Computed values

Crystal  Space group  Case  Theory  Remark  Result
gaseous Sn(vinyl)4  -  name: tetravinyltin  B2GP-PLYP-D3(BJ)//ωB97X-D3(BJ)  not checked against measurements; the ion is at best metastable  adiabatic electron affinity -0.40 eV; E(neutral) − E(anion) at the anion's equilibrium geometry 0.81 eV
amorphous Si2N2O substrate exposing 1.7 NH2, 3.4 OH and 3.4 NH sites per square nanometer  -  reaction PH2(tBu) → C4H10P* + H* (by P-H scission, with the H going to the surface's N or O, opening one of the surface's Si-N bonds; PH2(tBu) = (tert-butyl)phosphine), cell footprint 1.18 nm², gas pressure set to 10 Pa  transition-state theory on rev-vdW-DF2//r2SCAN+rVV10  this method missed its lab check on sticking probabilities; its edge-sharing tetrahedra may be unusually reactive; one patch of a glass that a learned potential made; the slab has a lower form  Arrhenius E_a of the reaction from the adsorbed state at 250 °C 1.82 eV; base-10 logarithm of the unimolecular rate constant from the adsorbed state in s⁻¹ at 250 °C -6.1; log10(k_−1/s⁻¹) for the reverse step at 250 °C -2.7; log10 of the site-normalized forward reaction rate in s⁻¹ at 250 °C, treating the reaction as irreversible -14.3
gaseous MoO2(OiPr)  -  name: isopropoxodioxomolybdenum  ωB97M-V without VV10//ωB97X-D3(BJ)  -  permanent dipole moment 4.28 D
elementary step Cu(CH3C(O)CHC(CH2)O)* ⟶ Cu* + CH3C(O)CHC(CH2)O* on Al-terminated θ-phase CuAl2(001)  -  -  harmonic transition-state theory on rev-vdW-DF2  this method missed its lab check on barriers; the surface itself rearranges  log₁₀(k_−1/s⁻¹), reverse step, per site with θ = 1 for each reacting adsorbate, T = 300 °C 4.7
Ge–Ge bond cleavage in the SiGe cluster model GeH(GeH3)(SiH3)-GeH3 by F⁻ in aqueous solution  -  microsolvated by 3 additional H2O, c(etchant) = 1 mol/L, direct path without an adduct  PBE0-D3(BJ)/SMD//B3LYP-D4  this method missed its lab check; the change with temperature is unreliable; ωB97M-V's barriers for Ge and SiGe are far above those from measured etch rates  common logarithm of the transition-state theory (TST) rate per bond per second in 1 molar etchant at 80 °C -13.7
clean Si(001)-2×1, with one C atom in the nearest like top site that isn't bonded to the site  -  reaction Si2H6(g) → Si2H5* + H* (dissociative adsorption) at the two atoms of one dimer (bare Si and bare Si), 2.36 nm² cell  r2SCAN+rVV10  not checked against measurements  E_ads before reaction (negative = bound) -0.61 eV; reaction energy with the separated reactants as the zero of energy, to the product -2.49 eV
TaCl3(OSiH3) + Cl⁻ channel of DEA to gaseous TaCl4(OSiH3)  -  -  r2SCAN-D4//ωB97X-D3(BJ)  not checked against measurements  thermodynamic threshold (T = 0 K) 0.42 eV
otherwise H-covered Si(110)  -  reaction GeH3C4H9(g) → GeH2C4H9* + H* (dissociative adsorption) at two bonded surface atoms (bare Si and bare Si), 1.25 nm² cell  HSE06-D3(BJ)//r2SCAN+rVV10  not checked against measurements; other bonds change too; the product isn't quite the equation's  reaction energy with the separated reactants as the zero of energy, to the product -1.34 eV
wurtzite AlN  -  Ba atom occupying an Al lattice site (Ba_Al)  DD-RSH-CAM  this method missed its lab check on levels  ZPL energy for electron capture by the 0 charge state 4.17 eV; reorganization energy for electron capture by the q = 0 defect 0.86 eV; mean energy of the phonons coupled to electron capture by a center of charge 0 72 meV; S (Huang–Rhys, lower bound) for e⁻ capture at q = 0 11.9; classical barrier height E_b for radiationless electron capture at defect charge 0 3.20 eV; photoluminescence peak energy for radiative recombination of a conduction-band electron with the defect in charge state 0 3.32 eV
loss of one H atom from adsorbed CCHCHCCHCHCH2CO to the Rh(211) surface, leaving CCHCHCCHCHCHCO* and H*  -  -  RPBE//rev-vdW-DF2  not checked against measurements  reaction energy with each species adsorbed separately -0.03 eV
gaseous Si(CF3)3  -  name: tris(trifluoromethyl)silicon  PBE0-D3(BJ)//ωB97X-D3(BJ)  not checked against measurements  vertical IE 10.34 eV; adiabatic ionization energy (AIE) including structural rearrangement of the cation 6.70 eV; vertical electron affinity 2.64 eV; E(neutral) − E(anion) at the anion's equilibrium geometry 4.13 eV
α-ThSi2-type LaSi2  I41/amd  -  PBEsol  not checked against measurements  electron-phonon coupling parameter 0.547; transport electron-phonon coupling constant λ_tr along a 0.535; transport EPC constant λ_tr (c axis) 0.517; ω_log 19.6 meV
amorphous oxide with a metal composition of In:Ga:Zn = 2:1:3  -  In atom (bonded to 5 O; 3.78 Å from the defect) at an O vacancy (charge 0; the missing O was bonded to 2 In and 2 Zn; nearest metals Zn at 1.6 Å, In at 1.7 Å, In at 2.4 Å, Zn at 2.4 Å and Zn at 3.7 Å)  LAK on r2SCAN geometries  such values missed their lab check, which had only other elements; a learned potential made the glass  ¹¹⁵In quadrupolar coupling constant C_Q -266 MHz
Cl/Mo(110) (bcc) with one Cl adatom per cell  -  A = 112 Å² per surface cell  PBEsol + Boltzmann transport  the same calculation in r2SCAN missed its lab check  1 − p, with p the Fuchs specularity parameter (0 for specular reflection) 0.288; Δρ·d per surface, thick-film limit, averaged over current directions 2.95 μΩ cm nm; Δρ·d per surface, thick-film limit, I ∥ [001] 3.16 μΩ cm nm; Δρ·d per surface, thick-film limit, I ∥ [1-10] 2.75 μΩ cm nm; defect cross-section for diffuse scattering 20.2 Å²; surface-defect resistivity increase times thickness, referred to the clean surface, per 1 nm⁻² of defects 2.07 μΩ cm nm
one He atom on free-standing monolayer 1H-MoS2 with two neighbouring S vacancies in the upper face  -  -  transition-state theory on HSE06-D3(BJ) on r2SCAN+rVV10 geometries  not checked against measurements; rough, by a factor of ten or more; no tunnelling  log10(k/s⁻¹) for crossing the permeation barrier, per pore, from the gas at 1 bar and 25 °C -77.3; log10(k/s⁻¹) for crossing the permeation barrier, per pore, from the gas at 1 bar and 400 °C -30.6
wurtzite AlN co-doped with Li (2.08% of cation sites) and Hf (4.17% of cation sites)  -  no applied stress, one SQS realization with cell contents Al45Hf2LiN48  r2SCAN+rVV10  -  unit-cell volume per cation site 21.12 Å³; unit-cell c/a ratio 1.592; ū (cell-averaged internal parameter) 0.3833
an O vacancy with added NH near the interface of amorphous HfO2 on amorphous In2O3  -  1.0 Å into the amorphous HfO2 from interface 1  r2SCAN  one site in one model; the passivant doesn't stay bonded at the defect; its depth differs with its charge; this method missed its lab check  d(O-H), q = +4 0.966 Å; harmonic ν(O-H) at charge state +4 3732 cm^-1; anharmonically corrected O-H stretching frequency, q = +4 3551 cm^-1; harmonic O–deuterium stretch wavenumber, q = +4 2717 cm^-1; anharmonic O-D stretch wavenumber at charge state +4 2621 cm^-1
tetragonal (P42/nmc) HfO2 with Sr on 3.12% of the cation sites and compensating vacancies on 1.56% of the O sites  -  stress-free, one quasi-random Hf31SrO63 cell  r2SCAN+rVV10  the tetragonal cell is distorted, and is tetragonal only on average; the atoms moved further after the cell was relaxed, which leaves some stress  unit-cell volume per cation site 33.40 Å³
dissociative attachment of a free electron to WClBr3 (gas phase, products WClBr2⁻ and Br)  -  -  r2SCAN-D4//ωB97X-D3(BJ)  not checked against measurements  thermodynamic threshold (T = 0 K) 1.58 eV
amorphous In-Ga oxide (In:Ga = 3:1)  -  In atom (bonded to 6 O at 2.08 to 2.27 Å), defect-free, quenched sample 3  r2SCAN with semicore states  such values missed their lab check, which had only other elements; a learned potential made the glass  ¹¹⁵In quadrupolar coupling constant C_Q 195 MHz
single Hf adatom on a free-standing pristine hexagonal SiO2 bilayer  -  -  r2SCAN+rVV10  not checked against measurements; a trap on the path costs more to leave; assumes that the spin changes freely  permeation barrier across the sheet, referenced to the landing site 2.28 eV
initially clean InP(110) after adsorption of 10.9 H atoms per nm²  -  removal of one surface atom as InH2(g), A = 1.47 nm² per surface cell  HSE06//r2SCAN+rVV10  not checked against measurements; a rebuilt layer, which a real surface needn't reach; an upper bound  energy of removal at the most favourable site found, using surface ligands where any are needed 3.84 eV
amorphous In-Zn-O with In:Zn = 1:3  -  O atom (bonded to 2 In and 2 Zn at 1.94 to 2.15 Å), no defects, quench #4  r2SCAN with semicore states  such values missed their lab check; a learned potential made the glass; the sign means little, as η is near 1  ¹⁷O quadrupole coupling constant (C_Q) -2.01 MHz
gas-phase oxidative addition of CH3CH2I to RhCl(PF3)2 to form Rh(C2H5)ClI(PF3)2  -  -  transition-state theory with Eckart tunneling on r2SCAN-D4//ωB97X-D3(BJ)  the same calculation in ωB97M-V missed its lab check on rates; may be far slower at low pressure; backside and radical paths weren't searched  log10(k_∞/cm³ molecule⁻¹ s⁻¹) at 100 °C -13.6; log10(k_∞/cm³ molecule⁻¹ s⁻¹) at 200 °C -14.0; log10(k_∞/cm³ molecule⁻¹ s⁻¹) at 300 °C -14.2; log10(k_∞/cm³ molecule⁻¹ s⁻¹) at 400 °C -14.4
amorphous In-Ga oxide (In:Ga = 1:1)  -  O atom (of a hydroxyl; neighbours Ga at 1.90 Å (which has 4 O), Ga at 1.90 Å (4 O); H at 1.002 Å; 1.0 Å from the defect) at an O vacancy holding two H (charge +2; as one H on metal and a hydroxyl; the missing O was bonded to 1 In and 2 Ga; nearest metals In at 2.0 Å, Ga at 2.2 Å, Ga at 2.2 Å, Ga at 3.2 Å and In at 3.3 Å)  LAK on r2SCAN geometries  such values missed their lab check; a learned potential made the glass; the structure isn't a minimum in HSE06  ¹⁷O quadrupole coupling constant (C_Q) 5.75 MHz; asymmetry parameter η of the electric field gradient tensor 0.35
Al2NiSc  Cmcm, No. 63  (001)-oriented single crystal, current in the (001) plane at 90° to [100], completely diffuse boundary scattering at the surfaces  r2SCAN + a Boltzmann size-effect model  not checked against measurements; its bulk resistivity comes from a calculation that missed its lab check  ρ_film (5 nm, 295 K) 29.1 μΩ cm; ρ_film (10 nm, 295 K) 25.3 μΩ cm; ρ_film (20 nm, 295 K) 23.1 μΩ cm
the gas-phase dissociative electron attachment e⁻ + GeMe2(OH)2 → GeMe(OH)2⁻ + CH3  -  -  r2SCAN-D4//ωB97X-D3(BJ)  not checked against measurements  thermodynamic threshold (T = 0 K) 1.40 eV
Ge segregated at the Σ3 (111)[1-10] symmetric tilt grain boundary in fcc Cu  -  one solute per 0.66 nm² of boundary area  PBEsol  the same calculation in r2SCAN missed its lab check  E_seg,min (from a bulk Cu substitutional site, negative if bound) -0.01 eV
gas-phase reaction Mo(NtBu)2(OtBu)2 → Mo(NtBu)2(OH)(OtBu) + Me2C=CH2  -  -  transition-state theory on PBE0-D3(BJ)//ωB97M-V  not checked against measurements  log10 k_uni (s⁻¹) in the high-pressure limit at 200 °C -10.3; log10 k_uni (s⁻¹) in the high-pressure limit at 300 °C -6.0; log10 k_uni (s⁻¹) in the high-pressure limit at 400 °C -3.0
monoclinic HfO2  P21/c  Si on Hf's site next to Sr on Hf's site, charge -2, C1 symmetry, local vibrational mode: the 3rd highest of 3  r2SCAN  may lie within the host's longitudinal optical band  squared amplitude of the normalised mass-weighted eigenvector on one O atom at a distance of 1.67 Å from the defect Si 0.31; KE(defect Si)/KE(mode) 0.24; squared amplitude of the normalised mass-weighted eigenvector on one O atom at a distance of 1.66 Å from the defect Si 0.20
Sn substituting for one Si atom at a depth of 3.1 Å in Si-terminated PtSi(011)  -  b < a < c setting  rev-vdW-DF2  this method missed its lab check on pure metals  substitution energy referenced to solid α-Sn and solid Si 0.90 eV; segregation energy E_seg with respect to the same type of site at a depth of 5.1 Å (negative if this site is favoured) -0.01 eV
gas-phase dissociative ionization e⁻ + InMe(NH3) → InMe⁺ + NH3 + 2 e⁻  -  -  r2SCAN-D4//ωB97X-D3(BJ)  not checked against measurements  thermodynamic threshold (T = 0 K) 7.62 eV